{"formula": "gaseous Si(NMe2)3(OSiH3)", "xc": "PBE0-D3(BJ)", "dipole moment [D]": 1.16, "HOMO energy [eV]": -6.09, "calculated HOMO-LUMO gap [eV]": 5.82, "zero-point energy [kJ/mol]": 733.6, "standard entropy at 298 K [J/(mol K)]": 577, "harmonic wavenumber of the strongest infrared band [cm-1]": 1029}
{"formula": "isolated neutral As–Tl diatomic system", "case": "lowest electronic state found, positive if the Tl end is positive", "xc": "scalar-relativistic r2SCAN", "dipole moment (0.35 Å apart) [D]": -2.64, "dipole moment (0.4 Å apart) [D]": -3.14, "dipole moment (0.45 Å apart) [D]": -1.11, "dipole moment (0.5 Å apart) [D]": 1.75, "dipole moment (0.6 Å apart) [D]": 0.68, "dipole moment (0.7 Å apart) [D]": -0.39}
{"formula": "isolated neutral P–Ni diatomic system", "case": "lowest electronic state found, positive if the Ni end is positive", "xc": "scalar-relativistic r2SCAN", "dipole moment (1.8 Å apart) [D]": 2.06}
{"formula": "isolated neutral Cl–K diatomic system", "case": "lowest electronic state found, positive if the K end is positive", "xc": "scalar-relativistic r2SCAN", "dipole moment (0.15 Å apart) [D]": -0.65, "dipole moment (0.2 Å apart) [D]": 0.22, "dipole moment (0.25 Å apart) [D]": -0.62, "dipole moment (0.3 Å apart) [D]": 0.33, "dipole moment (0.35 Å apart) [D]": 5.08, "dipole moment (0.4 Å apart) [D]": 3.84}
{"formula": "an isolated pair of neutral Ti and Se atoms", "case": "lowest electronic state found, positive if the Se end is positive", "xc": "scalar-relativistic r2SCAN", "dipole moment (0.6 Å apart) [D]": -3.94, "dipole moment (0.7 Å apart) [D]": -3.65, "dipole moment (0.8 Å apart) [D]": -2.98, "dipole moment (0.9 Å apart) [D]": -2.27, "dipole moment (1 Å apart) [D]": 0.18, "dipole moment (1.1 Å apart) [D]": -0.23}
{"formula": "gaseous SiH3CH2CH3", "xc": "ωB97X-D3(BJ)", "dipole moment [D]": 0.87}
{"formula": "gaseous BHI2", "xc": "PBE0-D3(BJ)", "dipole moment [D]": 0.14, "HOMO energy [eV]": -7.65, "calculated HOMO-LUMO gap [eV]": 5.27, "zero-point energy [kJ/mol]": 34.0, "standard entropy at 298 K [J/(mol K)]": 307, "harmonic wavenumber of the strongest infrared band [cm-1]": 979}
{"formula": "gaseous SiF(NMe2)2", "case": "name: bis(dimethylamido)fluorosilicon", "xc": "ωB97M-V without VV10//ωB97X-D3(BJ)", "dipole moment [D]": 2.14}
{"formula": "isolated neutral Na–S diatomic system", "case": "lowest electronic state found, positive if the S end is positive", "xc": "scalar-relativistic r2SCAN", "dipole moment (1.5 Å apart) [D]": -5.54, "dipole moment (1.6 Å apart) [D]": -5.91, "dipole moment (1.8 Å apart) [D]": -6.45, "dipole moment (2 Å apart) [D]": -6.96, "dipole moment (2.2 Å apart) [D]": -7.57}
{"formula": "gaseous OsOF4", "case": "name: tetrafluorooxoosmium", "xc": "ωB97M-V without VV10//ωB97X-D3(BJ)", "dipole moment [D]": 1.93}
{"formula": "gaseous TaOCl2", "case": "name: dichlorooxotantalum", "xc": "ωB97M-V without VV10//ωB97X-D3(BJ)", "dipole moment [D]": 1.81}
{"formula": "gaseous RhCl(CO)4", "xc": "ωB97X-D3(BJ)", "dipole moment [D]": 4.04}
{"formula": "gaseous Si(SiMe3)Cl3", "xc": "PBE0-D3(BJ)", "dipole moment [D]": 3.16, "HOMO energy [eV]": -7.87, "calculated HOMO-LUMO gap [eV]": 7.48, "zero-point energy [kJ/mol]": 308.0, "standard entropy at 298 K [J/(mol K)]": 474, "harmonic wavenumber of the strongest infrared band [cm-1]": 869}
{"formula": "gaseous Zn(SiCl3)(C2H5)", "xc": "ωB97X-D3(BJ)", "dipole moment [D]": 2.83}
{"formula": "gaseous Mo(cyclo[NSiH2NHSiH2])(OH)F4", "xc": "ωB97X-V", "dipole moment [D]": 5.15}
{"formula": "isolated neutral Be–Co diatomic system", "case": "lowest electronic state found, positive if the Co end is positive", "xc": "scalar-relativistic r2SCAN", "dipole moment (0.1 Å apart) [D]": -0.87, "dipole moment (0.125 Å apart) [D]": -0.96, "dipole moment (0.15 Å apart) [D]": -1.00, "dipole moment (0.2 Å apart) [D]": -1.08, "dipole moment (0.25 Å apart) [D]": -1.27, "dipole moment (0.3 Å apart) [D]": -1.55}